Calculated properties

Compound  Symmetry  Case  experiment  Functional  Remark  Result
Al2 Pd2 Pt1  C2, monoclinic  -  -  DFT-r2SCAN  -  density of states within about 0.2 eV of the Fermi level 0.202 states/eV per atom
PbTaNbO6  P-1  P-1 order with 33% unlike pairs  -  SevenNet-l3i5 (machine-learned potential)  -  energy relative to the Cm order -0.379 meV/atom
Au2 C1 Ti2  R-3m, rhombohedral  -  -  DFT-PBEsol  -  volume 14.3 Å³ per atom
C4 Cr1 Hf1 Zr2  C2/m, monoclinic  -  -  DFT-r2SCAN  -  energy of formation -0.70 eV per atom
Pd1 Si1 W1  Pnma, orthorhombic  -  -  DFT-r2SCAN  doubtful: it relaxed to a cell whose proportions differ from the given one's by over 8%; without LO-TO splitting  top optical phonon 424 cm⁻¹
Cu1 O1 Zn3  Pm-3m, cubic  -  -  DFT-r2SCAN  -  density of states within about 0.2 eV of the Fermi level 0.222 states/eV per atom
Ge5 Ni4 V2  Ibam, orthorhombic  -  -  DFT-PBEsol  -  density of states within about 0.4 eV of the Fermi level 0.698 states/eV per atom
ordered Ga0.5Al0.5Bi  Fdd2, orthorhombic  -  -  DFT-PBEsol  -  reflectance at 589 nm 40.00 %; refractive index at 589 nm 3.542; extinction coefficient at 589 nm 1.728; refractive index at 193 nm 0.671; extinction coefficient at 193 nm 1.997
Al9 Co1 Mo1 Ru1  R3, rhombohedral  -  -  SOGGA  -  net moment 0.10 μB per atom
ordered Ba0.25Ca0.75O  Cmmm, orthorhombic  under 6 GPa pressure  -  r²SCAN-L  -  volume 14.8 Å³ per atom
Mo1 Se8 Ti2 Zr1  C2/m, monoclinic  -  -  DFT-HSE06  -  density of states within about 0.4 eV of the Fermi level 0.188 states/eV per atom; spin polarisation near the Fermi level 65.60 %; largest spin moment on one atom 1.773 μB
Au3 Ni5 Sn4 Zr4  P-43m, cubic  -  -  DFT-r2SCAN  -  density 10.46 g/cm³; mean distance to the nearest neighbour 2.766 Å; lattice constant a 6.492 Å; mean distance from the Au site to its 8 nearest neighbours 2.842 Å
Fe1 Ni1 Pd1  P-6m2, hexagonal  -  -  r²SCAN+rVV10  -  net moment 1.33 μB per atom
Br  I4/mmm  -  Br (solid, Cmce): bulk modulus 14.3 GPa  rVV10  -  bulk modulus 28 GPa
ordered Ta0.5Nb0.5W3  P4/mmm, tetragonal  biaxially strained by +3% in the (001) plane  -  DFT-PBEsol  -  calculated band gap 0.00 eV
Ba2 Fe1 Pt1 Zn6  Fm-3m, cubic  -  -  DFT-r2SCAN  -  lattice constant a 9.620 Å; density 6.848 g/cm³; mean distance to the nearest neighbour 2.549 Å; shortest distance from Pt to its first shell of neighbours 2.498 Å; longest distance from Pt to its first shell of neighbours 2.498 Å
Cs2MoF5  P4/mmm  -  -  GW (G₀W₀@r²SCAN)  -  calculated band gap 4.99 eV
I1 In2 Li1 Te3  Cm, monoclinic  -  -  DFT-r2SCAN  -  volume 36.9 Å³ per atom
Ba1 Sb2 Zn1  P4/nmm, tetragonal  ε_biax = +2.4% in the (001) plane, all other strains zero  -  DFT-PBEsol  -  energy relative to the unstrained cell 11.67 meV/atom; mean in-plane stress, positive in tension 2.531 GPa
Mg1 O12 Sr3 Zr4  P-42m, tetragonal  -  -  SevenNet-l3i5 (machine-learned potential)  -  energy of formation -3.09 eV per atom
Ba2 O9 Sr1 Ti3  Cm, monoclinic  -  -  SevenNet-l3i5 (machine-learned potential)  -  shear modulus (Hill average) 36.18 GPa; Young's modulus (Hill average) 97.08 GPa; Poisson's ratio (Hill average) 0.342; longitudinal speed of sound in a polycrystal 5.239 km/s; transverse speed of sound in a polycrystal 2.570 km/s; elastic Debye temperature 364.2 K
Cd3Hg2Se4Te  R3m  -  -  DFT-r2SCAN  -  shear modulus (Hill average) 14.10 GPa; Young's modulus (Hill average) 38.52 GPa; elastic constant C11 71.55 GPa; elastic constant C12 38.59 GPa; elastic constant C13 33.94 GPa; elastic constant C33 76.47 GPa
Co3 Si5 W1  I-4m2, tetragonal  biaxially strained by +0.8% in the (001) plane  -  DFT-HSE06  -  density of states within about 0.2 eV of the Fermi level 0.199 states/eV per atom; energy relative to the unstrained cell 1.933 meV/atom; mean in-plane stress, positive in tension 2.559 GPa
Ni5 Sn2  P4/mmm, tetragonal  -  -  MACE-MPA-0 (machine-learned potential)  -  energy of formation -0.09 eV per atom